crystal & symmetry & theory & remark & ΔH$_{mix}$ relative to Y$_2$O$_3$ (C2/m) and In$_2$O$_3$ (C2/m) [meV atom⁻¹] \\
\hline
Y$_4$In$_2$O$_9$ & Cm & DFT-r2SCAN & doubtful: the cell and its end members may not have kept one structure & 34.70 \\